Calculated properties

IrPt2 (Immm), +3% biaxial strain in the (001) plane, other dimensions held; LDA (remark: doubtful: the average over energy may be far from the value at the Fermi level itself, and can even change the other way); average DOS within approximately ±0.2 eV of the Fermi level: 1.865 states/eV per atom
IrNi3CuAl5 (P4mm); r2SCAN; average DOS within approximately ±0.2 eV of the Fermi level: 0.300 states/eV per atom
L10 MnGa, under 6 GPa; PBE; average DOS within approximately ±0.2 eV of the Fermi level: 0.454 states/eV per atom; mean magnitude of the group velocity on the Fermi surface: 5.344 10⁵ m/s; DOS spin polarization near E_F: -25.71 %; maximum spin magnetic moment on a single atom: 2.404 Bohr magnetons
Sr2ZrTaO6 (P4/mmm); AM05; average DOS within approximately ±0.2 eV of the Fermi level: 0.185 states/eV per atom
Hf2Ti3N5 (I4/mmm); LAK; average DOS within approximately ±0.2 eV of the Fermi level: 0.400 states/eV per atom
SrMnPt (Imma); PBE (remark: not the ground state); average DOS within approximately ±0.2 eV of the Fermi level: 0.763 states/eV per atom; DOS spin polarization near E_F: -44.36 %; maximum spin magnetic moment on a single atom: 3.538 Bohr magnetons
HfZrW2Cr2 (Imm2), +1.6% [010] uniaxial strain, lateral dimensions fixed; PBE; average DOS within approximately ±0.2 eV of the Fermi level: 0.532 states/eV per atom
hcp hafnium; revPBE; average DOS within approximately ±0.2 eV of the Fermi level: 0.789 states/eV per atom; mean magnitude of the group velocity on the Fermi surface: 4.021 10⁵ m/s
La2Au4AgAl (R-3m); PW91; average DOS within approximately ±0.2 eV of the Fermi level: 0.498 states/eV per atom
TaZrCN (P3m1); SCAN; average DOS within approximately ±0.2 eV of the Fermi level: 0.661 states/eV per atom; mean magnitude of the group velocity on the Fermi surface: 2.991 10⁵ m/s
Li4Rh2MgPb (R3m); PBEsol; average DOS within approximately ±0.2 eV of the Fermi level: 0.348 states/eV per atom
lanthanum monoxide (Fm-3m); r2SCAN; average DOS within approximately ±0.2 eV of the Fermi level: 0.490 states/eV per atom; mean magnitude of the group velocity on the Fermi surface: 7.216 10⁵ m/s; G_Hill: 68.22 GPa; Hill-averaged Young's modulus: 175.2 GPa; elastic stiffness c11: 265.9 GPa; elastic stiffness c12: 69.89 GPa
ReSSe (R3m); PBE+D3(BJ); average DOS within approximately ±0.2 eV of the Fermi level: 0.680 states/eV per atom; mean magnitude of the group velocity on the Fermi surface: 3.578 10⁵ m/s
ZrReS3Te (P3m1), +1.2% (0001) biaxial strain; r2SCAN; average DOS within approximately ±0.2 eV of the Fermi level: 0.704 states/eV per atom
Li2CuAlAs2 (R3m); MS2; average DOS within approximately ±0.2 eV of the Fermi level: 0.043 states/eV per atom
ZrTe (Fm-3m); optB86b-vdW; average DOS within approximately ±0.2 eV of the Fermi level: 1.031 states/eV per atom; relative energy E_rel (reference: Pnma structure): 391.5 meV atom⁻¹
Y3GaC (Pm-3m); PBE (remark: doubtful); average DOS within approximately ±0.2 eV of the Fermi level: 0.219 states/eV per atom
Nb4WC5 (R-3m), in the Zr4WC5 lattice; PBE; average DOS within approximately ±0.2 eV of the Fermi level: 0.501 states/eV per atom
α-ThSi2-type strontium disilicide, -3% (110) biaxial strain; PBEsol; average DOS within approximately ±0.2 eV of the Fermi level: 0.299 states/eV per atom
Mn2CoPtNi4 (Pmm2); LDA; average DOS within approximately ±0.2 eV of the Fermi level: 1.269 states/eV per atom; DOS spin polarization near E_F: 28.47 %; maximum spin magnetic moment on a single atom: 3.025 Bohr magnetons
Cu2Re2PAs (P4mm), in the Cu2Mn2PAs lattice; r2SCAN; average DOS within approximately ±0.2 eV of the Fermi level: 0.454 states/eV per atom; maximum spin magnetic moment on a single atom: 0.865 Bohr magnetons
TiTaRu2 (P4/mmm), on the lattice of TiWRu2; PBE; average DOS within approximately ±0.2 eV of the Fermi level: 0.772 states/eV per atom; mean magnitude of the group velocity on the Fermi surface: 4.173 10⁵ m/s
SrPd2As2 (I4/mmm); PBE; average DOS within approximately ±0.2 eV of the Fermi level: 0.405 states/eV per atom; orientationally averaged unscreened plasma frequency: 4.805 eV; ħω_p,ab: 4.223 eV; c-axis Drude plasma frequency: 5.796 eV; direction-averaged ρλ: 14.50 10⁻¹⁶ Ω m²; in-plane ρλ product: 18.11 10⁻¹⁶ Ω m²
Y3Ti3Al2C2 (P4mm), +1.5% (100) biaxial strain; PBE; average DOS within approximately ±0.2 eV of the Fermi level: 0.718 states/eV per atom; strain energy E_s: 5.146 meV atom⁻¹; average in-plane normal stress (+ tensile, − compressive): 2.871 GPa
H-phase Ti2CS; LDA (remark: doubtful); average DOS within approximately ±0.2 eV of the Fermi level: 0.271 states/eV per atom
SmNiFeSn2 (I-4m2), under 4 GPa; PBEsol; average DOS within approximately ±0.2 eV of the Fermi level: 2.561 states/eV per atom; DOS spin polarization near E_F: 61.26 %; maximum spin magnetic moment on a single atom: 5.423 Bohr magnetons
NaTlTe2 (I-4m2); r2SCAN+rVV10 (remark: doubtful); average DOS within approximately ±0.2 eV of the Fermi level: 0.334 states/eV per atom; mean magnitude of the group velocity on the Fermi surface: 9.859 10⁵ m/s
LaMnCo (Imma), +3% (001) biaxial strain; PBE; average DOS within approximately ±0.2 eV of the Fermi level: 0.931 states/eV per atom; DOS spin polarization near E_F: -18.14 %; maximum spin magnetic moment on a single atom: 2.946 Bohr magnetons; strain energy E_s: 7.158 meV atom⁻¹; average in-plane normal stress (+ tensile, − compressive): 1.919 GPa
Cu2NiPbS4 (I-4), +1.6% [001] uniaxial strain, lateral dimensions fixed; revTPSS; average DOS within approximately ±0.2 eV of the Fermi level: 0.673 states/eV per atom
WCrTe4 (P-6m2); PBE; average DOS within approximately ±0.2 eV of the Fermi level: 0.372 states/eV per atom; DOS spin polarization near E_F: 79.38 %; maximum spin magnetic moment on a single atom: 2.828 Bohr magnetons
Ir2NiCuAl4 (Cmmm), +1.2% uniaxial strain along [010]; LDA; average DOS within approximately ±0.2 eV of the Fermi level: 0.300 states/eV per atom; strain energy E_s: 0.894 meV atom⁻¹; uniaxial tensile stress (negative in compression): 1.419 GPa
ZrTiVN3 (P3m1), -2% biaxial strain in the (11-20) plane; WC; average DOS within approximately ±0.2 eV of the Fermi level: 0.486 states/eV per atom